[PBE0-D3(BJ) on r2SCAN+rVV10 geometries] amorphous SiO2, one Cl2 molecule, at one cell's bottleneck, in a ring of 9 Si and 9 O atoms, centred 2.46 Å from the nearest atom of the undisturbed glass, closest contact Cl to O 2.85 Å (remark: not checked against measurements; a learned potential made the glass): bottleneck energy of the easiest permeation path through the glass, relative to the permeant in vacuum = 0.20 eV, migration energy E_m (deepest site to the peak of the lowest-barrier path across the glass) = 0.78 eV